DFT results

The band of the Si-O stretch of OH bonded to Si (2 modes per cell) at the reacting site before the step Mg-O-H* + Hf(NMe2)4 → Mg-O-Hf(NMe2)3* + HNMe2 (earlier: MgCp2 binds at O-H and loses Cp as CpH, then H2O replaces the grafted group's Cp with OH, releasing CpH) on α-cristobalite SiO2(101) surface with 4.9 single silanol groups per nm² (1.6 nm² cell) was studied in r2SCAN+rVV10 (remark: such values missed their lab check in r2SCAN+rVV10; other bonds also changed, which the equation doesn't show), where its intensity-weighted band center in the harmonic approximation equals 901 1/cm and its harmonic frequency with H replaced by D equals 901 1/cm.